Calculated properties

With PET-MAD-S 1.6 (machine-learned potential), we obtain for YZrCu2Ga2 (P-6m2) a bulk modulus K of 94 GPa. Calculations on cubic IrPd₇ (Fm3̄m) with GGA-PBEsol (remark: without LO-TO splitting) yield a highest Γ-point phonon frequency of 242 cm⁻¹. With GGA-PBEsol, we obtain for rhombohedral Ca₂O₆SbY (R3) a computed smallest valence-to-conduction band gap at the same k-point of 4.072 eV. With HSE06+D3(BJ), we obtain for trigonal PtSSe (P3̄m1) (remark: doubtful: it relaxed to a cell whose proportions differ from the given one's by over 8%) a lowest zone-center optical phonon frequency (negative if imaginary) of 47.81 cm⁻¹.